Q: What does r2SCAN+rVV10 give for SiMe(OMe)3 adsorbed on α-cristobalite SiO2(101) with 4.9 single silanols per nm² (coverage 0.61 per nm², intact)?
A: The shortest hydrogen bond donated by surface O-H groups, H···O distance is 1.72 Å, the largest Δr(C–O) upon adsorption is 0.016 Å and the largest Δr(Si–O) upon adsorption is 0.014 Å.